DFT results

## sigma-5 (210)[001] symmetric tilt grain boundary in fcc Au with F impurity, solute on the Au site 3.1 Å away from the interface plane, boundary area of 0.76 nm² per solute atom
r2SCAN results
remark: this method missed its lab check
energy change on moving the solute from a substitutional site in bulk Au to the segregation site: -0.24 eV